DFT-r2SCAN gives Mg2C (space group Fm-3m) an ε_s of 15.1.
r²SCAN+U predicts that MgFeIrO6 (space group #163) has a root-mean-square displacement of magnesium along the c axis at 298 K of 0.088 Å, an rms vibrational amplitude of magnesium in a direction perpendicular to c at 298 K of 0.066 Å, a root-mean-square displacement of iron along the c axis at 298 K of 0.072 Å, an rms vibrational amplitude of iron in a direction perpendicular to c at 298 K of 0.073 Å, a root-mean-square displacement of iridium along the c axis at 298 K of 0.056 Å and an rms vibrational amplitude of iridium in a direction perpendicular to c at 298 K of 0.051 Å.
r²SCAN+U predicts that Mn4SiO7 (space group P63) has a centroid of the Mn-projected phonon DOS of 223 cm⁻¹, a centroid of the Si-projected phonon DOS of 577 cm⁻¹ and a centroid of the O-projected phonon DOS of 447 cm⁻¹.
DFT-r2SCAN predicts that BaAg2GeS4 (space group #23) has a heat capacity per unit mass at constant volume and 298 K of 0.334 J/g·K.
DFT-r2SCAN predicts that NaInP2O7 (space group #14) has a Fröhlich coupling constant α for electrons of 2.97, an E_b (electron polaron) of 166 meV, an electron-polaron mass m_pol of 0.92 m_e, a Fröhlich coupling constant α for holes of 8.23 and an effective LO phonon energy ħω_LO of 54 meV.
DFT-r2SCAN gives C15 CaIr2 (space group #227) an Ir–Ir nearest-neighbor distance of 2.66 Å and a nearest-neighbour bond length d(Ca–Ir) of 3.12 Å.
r²SCAN with spin–orbit coupling predicts that electrons in AgCu(BF4)2 (space group P-3m1) (remark: The undoped crystal's own electrons and holes change the coefficient by 10 μV/K or more up to 10¹⁸ per cm³ at 900 K, and the second set's often at heavier doping and lower temperature too. Those values hang on the gap, and on giving electrons and holes the same relaxation time. r2SCAN usually makes a gap too narrow. HSE06 gives these bands a gap of 3.28 eV) has a thermoelectric power at 900 K and a carrier density of 1e+18 cm⁻³ of -552 μV K⁻¹, a thermoelectric power at 900 K and a carrier density of 1e+19 cm⁻³ of -390 μV K⁻¹, a thermoelectric power at 900 K and a carrier density of 1e+20 cm⁻³ of -201 μV K⁻¹ and a thermoelectric power at 900 K and a carrier density of 1e+21 cm⁻³ of -61 μV K⁻¹.
r²SCAN with spin–orbit coupling gives mobile holes (h⁺) in tungsten trioxide (space group #204) (remark: The undoped crystal's own electrons and holes change the coefficient by 10 μV/K or more up to 10¹⁹ per cm³ at 900 K, and the second set's often at heavier doping and lower temperature too. Those values, of which some even have their sign reversed, hang on the gap, and on giving electrons and holes the same relaxation time. r2SCAN usually makes a gap too narrow. HSE06 gives these bands a gap of 1.89 eV) a maximum S²σ/τ at 300 K of 36 ×10¹⁰ W/(m K² s), a maximum S²σ/τ at 600 K of 57 ×10¹⁰ W/(m K² s) and a maximum S²σ/τ at 900 K of 71 ×10¹⁰ W/(m K² s).
r²SCAN with spin–orbit coupling gives electron transport in CdGa4Sb4Se (space group #160) (remark: The undoped crystal's own electrons and holes change the coefficient by 10 μV/K or more up to 10¹⁸ per cm³ at 600 K and up to 10¹⁸ at 900 K, and the second set's often at heavier doping and lower temperature too. Those values hang on the gap, and on giving electrons and holes the same relaxation time. r2SCAN usually makes a gap too narrow. HSE06 gives these bands a gap of 0.60 eV) a thermoelectric power at 600 K and a carrier density of 1e+18 cm⁻³ of -225 μV K⁻¹, a thermoelectric power at 600 K and a carrier density of 1e+19 cm⁻³ of -160 μV K⁻¹ and a thermoelectric power at 600 K and a carrier density of 1e+20 cm⁻³ of -122 μV K⁻¹.
DFT-r2SCAN predicts that Ca2CuF6 (space group #64) has a mean on-site force constant Φ_ii of Ca of 140 N/m, a mean on-site force constant Φ_ii of Cu of 263 N/m and a mean on-site force constant Φ_ii of F of 106 N/m.
DFT-r2SCAN predicts that K2CaSi2O5(CO3) (space group #182) has a root-mean-square displacement of K along one axis at 298 K of 0.115 Å, a root-mean-square displacement of Ca along one axis at 298 K of 0.086 Å, a root-mean-square displacement of Si along one axis at 298 K of 0.075 Å, a root-mean-square displacement of C along one axis at 298 K of 0.087 Å and a root-mean-square displacement of O along one axis at 298 K of 0.115 Å.
DFT-r2SCAN predicts that CoGa2Se4 (space group #82) has a nearest-neighbour bond length d(Co–Se) of 2.42 Å and a nearest-neighbour bond length d(Ga–Se) of 2.42 Å.
r²SCAN+U predicts that Mn4OF6 (space group P42/nmc) has a mean on-site force constant Φ_ii of Mn of 145 N/m, a mean on-site force constant Φ_ii of O of 184 N/m and a mean on-site force constant Φ_ii of F of 89 N/m.
DFT-r2SCAN predicts that Ga(SO4)F (space group #2) (at 300 K) has a frequency at 50% cumulative lattice thermal conductivity of 75 cm⁻¹ and a frequency at 90% cumulative lattice thermal conductivity of 217 cm⁻¹.
DFT-r2SCAN predicts that La3AsO3 (space group #12) (at 300 K) has a cutoff frequency for 50% of the phonon heat transport in 100 nm grains of 66 cm⁻¹ and a cutoff frequency for 90% of the phonon heat transport in 100 nm grains of 164 cm⁻¹.
DFT-r2SCAN gives gallium tantalate (space group #30) an elastic modulus c44 of 73.8 GPa, an elastic modulus c55 of 67.1 GPa and an elastic modulus c66 of 110 GPa.
DFT-r2SCAN gives MgGaN (space group #129) a V/N of 12.5 Å3/atom.
HSE06 with spin–orbit coupling gives electron transport in MgZn2(AsO4)2 (space group #14) a thermoelectric power at 600 K and a carrier density of 1e+18 cm⁻³ of -464 μV K⁻¹, a thermoelectric power at 600 K and a carrier density of 1e+19 cm⁻³ of -270 μV K⁻¹ and a thermoelectric power at 600 K and a carrier density of 1e+20 cm⁻³ of -104 μV K⁻¹.
HSE06 with spin–orbit coupling gives mobile holes (h⁺) in NASICON-type silver titanium phosphate a maximum S²σ/τ at 300 K of 11 ×10¹⁰ W/(m K² s), a maximum S²σ/τ at 600 K of 17 ×10¹⁰ W/(m K² s) and a maximum S²σ/τ at 900 K of 16 ×10¹⁰ W/(m K² s).
r²SCAN and r²SCAN+rVV10 predicts that SbBO3 (space group #9) (remark: signs depend on the cell's orientation) has a linear EO (Pockels) coefficient r62 of -0.88 pm/V, a linear EO (Pockels) coefficient r53 of -0.51 pm/V, a linear EO (Pockels) coefficient r31 of 0.24 pm/V and a linear EO (Pockels) coefficient r11 of 0.12 pm/V.
r²SCAN+U and HSE06 predicts that spinel MnFe2O4 (space group Fd-3m) has an ε_s of 16.5. In experiments on it, the static permittivity is 15 (jacobsite, mineral, radio to microwave frequency).
r²SCAN+U predicts that Ruddlesden-Popper Sr3Fe2O6 has a highest lattice vibrational frequency of 689 cm⁻¹, a maximum longitudinal phonon frequency at the Gamma point of 682 cm⁻¹, a mean phonon frequency of 289 cm⁻¹, an equivalent Debye temperature for the first phonon frequency moment of 554 K, a width of the widest forbidden frequency range between phonon bands of 0 cm⁻¹ and a phonon zero-point energy E_ZP of 53.7 meV atom⁻¹.
HSE06 with spin–orbit coupling predicts that SiAsS (space group P-1) has an undoped electrical conductivity over relaxation time along the best-conducting direction at 900 K of 7.4e-05 ×10¹⁸ per Ω m s, a second-largest eigenvalue of the σ/τ tensor at zero doping and 900 K of 4.4e-05 ×10¹⁸ per Ω m s and an undoped σ/τ along the least conducting axis at 900 K of 3.5e-05 ×10¹⁸ per Ω m s.
r²SCAN+U predicts that Sr2MnSbO6 (space group #87) (at 300 K) has a lattice thermal conductivity along the a axis of 4.7 W/mK, a b-axis lattice thermal conductivity of 4.7 W/mK and a phonon thermal conductivity parallel to c of 4.0 W/mK.
r²SCAN with spin–orbit coupling predicts that Sn2Ta2O7 (space group Fd-3m) (remark: The undoped crystal's own electrons and holes change the coefficient by 10 μV/K or more up to 10¹⁸ per cm³ at 900 K, and the second set's often at heavier doping and lower temperature too. Those values hang on the gap, and on giving electrons and holes the same relaxation time. r2SCAN usually makes a gap too narrow. HSE06 gives these bands a gap of 2.27 eV; The holes are so heavy that they may hop rather than move in bands, which the calculation assumes) has an intrinsic σ/τ at 900 K of 0.00088 ×10¹⁸ per Ω m s.
HSE06 with spin–orbit coupling gives electron transport in Ba3MoO6 (space group #14) a thermoelectric power at 600 K and a carrier density of 1e+18 cm⁻³ of -656 μV K⁻¹, a thermoelectric power at 600 K and a carrier density of 1e+19 cm⁻³ of -459 μV K⁻¹, a thermoelectric power at 600 K and a carrier density of 1e+20 cm⁻³ of -269 μV K⁻¹ and a thermoelectric power at 600 K and a carrier density of 1e+21 cm⁻³ of -105 μV K⁻¹.
DFT-r2SCAN gives orthorhombic MgSiN2 (space group Pna21) a largest ω_LO among the polar modes of 1036 cm⁻¹.
DFT-r2SCAN predicts that SrMg2N2 (space group #164) has a high-frequency dielectric constant of 5.35, an ionic contribution to the dielectric constant of 10.6, an optical refractive index of 2.31, a Δn of 0.081, an optical reflectivity at photon energies below E_g of 0.157 and an electronic polarizability of 10.1 Å³ per formula unit.
DFT-r2SCAN gives PrSbO4 (space group #14) a mean on-site force constant Φ_ii of Pr of 217 N/m, a mean on-site force constant Φ_ii of Sb of 548 N/m and a mean on-site force constant Φ_ii of O of 211 N/m.
DFT-r2SCAN gives Li2ZnGeS4 (space group #7) (remark: without LO-TO splitting) a highest optical phonon frequency at Γ of 409 cm⁻¹.
DFT-HSE06 gives AgNiScF6 (space group #163) a high-frequency dielectric constant of 2.30, an optical refractive index of 1.52, a Δn of 0.048, an optical reflectivity at photon energies below E_g of 0.042 and an electronic polarizability of 9.21 Å³ per formula unit.
DFT-r2SCAN gives WN (space group Cm) a temperature coefficient of resistance (TCR) at 300 K of 0.44 % per K, an electrical resistivity at 77 K of 3.1 micro-ohm cm, a ρ_wire (8 nm, 300 K, best of three axes) of 40 micro-ohm cm, a current-weighted carrier mean free path ℓ (300 K) of 18 nm, a Drude momentum relaxation time at 300 K of 34 fs and an electronic thermal conductivity from the Wiedemann–Franz law at 300 K of 28 W/mK.